DFT results

Within DFT-LDA, SnGe3Si6 [Imm2, no. 44] (biaxially strained by +3% in the (100) plane) is found to have a lowest optical-branch frequency at the BZ center (negative for an imaginary mode) of 60.90 1/cm.
RePtMo2S8 [P-6m2] was studied in r²SCAN+D3(BJ), where its lowest optical-branch frequency at the BZ center (negative for an imaginary mode) equals 17.08 1/cm.